DFT results

When a Ga atom (bonded to 4 O; 3.75 Å from the defect) at an O vacancy with one H 2.9 Å away (charge -1; as H on metal; the missing O was bonded to 4 Ga; the metals nearest to the vacant site are Ga at 1.4 Å, Ga at 1.5 Å, Ga at 2.4 Å, Ga at 3.5 Å and Ga at 3.8 Å) in In-Ga-O in the amorphous phase (In:Ga at. ratio 1:5) is calculated with LAK on r2SCAN geometries (remark: such values missed their lab check; a learned potential made the glass; metals trap two of the electrons, and in HSE06 such forms are almost never as stable as charge +1), the ⁷¹Ga QCC (C_Q) is 32.0 MHz.
We ran LAK on r2SCAN geometries on a Ga atom (bonded to 4 O; 3.11 Å from the defect) at an O vacancy (charge 0; the missing O was bonded to 2 Ga and 1 Zn; nearest metals Ga at 1.4 Å, Ga at 1.6 Å, Zn at 2.4 Å, Ga at 3.1 Å and Ga at 3.3 Å) in Ga-Zn-O in the amorphous phase (Ga:Zn at. ratio 2:1) (remark: such values missed their lab check; a learned potential made the glass) and found that its ⁷¹Ga QCC (C_Q) is -8.1 MHz.
We ran HSE06 on r2SCAN geometries on a Ga atom (bonded to 4 O; to 5 O without the defect; 2.37 Å from the defect) at an O vacancy with one H 3.9 Å away (charge +1; as H on metal; the missing O was bonded to 3 Ga; the metals nearest to the vacant site are Ga at 1.8 Å, Ga at 2.1 Å, Ga at 2.4 Å, Ga at 2.9 Å and Ga at 3.2 Å) in Ga-Zn-O in the amorphous phase (Ga:Zn at. ratio 5:1) (remark: such values missed their lab check; a learned potential made the glass) and found that its ⁷¹Ga QCC (C_Q) is 12.2 MHz.
We ran DFT (r2SCAN) on a Ga atom (bonded to 5 O at 1.89 to 1.97 Å) in amorphous oxide with a metal composition of In:Ga:Zn = 1:4:1 (defect-free, quenched sample 7) (remark: such values missed their lab check; a learned potential made the glass) and found that its ⁷¹Ga QCC (C_Q) is -20.5 MHz and its η_Q is 0.56.
When a Ga atom (bonded to 4 O at 1.84 to 1.89 Å) (the lower in coupling of 2 such) in amorphous Ga-Zn oxide (Ga:Zn = 1:1) (defect-free, quenched sample 4) is calculated with HSE06 on r2SCAN geometries (remark: such values missed their lab check; a learned potential made the glass), the ⁷¹Ga QCC (C_Q) is -10.6 MHz.
When a Ga atom (bonded to 4 O at 1.80 to 1.86 Å) in am-Ga2O3 (defect-free, quenched sample 8) is calculated with DFT (r2SCAN) (remark: such values missed their lab check; a learned potential made the glass), the ⁷¹Ga QCC (C_Q) is -19.6 MHz and the η_Q is 0.75.
When a Ga atom (bonded to 5 O at 1.83 to 2.00 Å) in amorphous In-Ga oxide (In:Ga = 1:2) (defect-free, quenched sample 4) is calculated with HSE06 on r2SCAN geometries (remark: such values missed their lab check; a learned potential made the glass), the ⁷¹Ga QCC (C_Q) is -14.4 MHz.
When a Ga atom (bonded to 4 O; 3.06 Å from the defect) at an O vacancy holding two H (charge 0; as two H on metals; the missing O was bonded to 1 In, 2 Ga and 1 Zn; nearest metals Ga at 2.0 Å, Ga at 2.2 Å, In at 2.3 Å, Zn at 2.8 Å and Ga at 3.4 Å) in amorphous oxide with a metal composition of In:Ga:Zn = 2:3:1 is calculated with HSE06 on r2SCAN geometries (remark: such values missed their lab check; a learned potential made the glass), the ⁷¹Ga QCC (C_Q) is -14.7 MHz.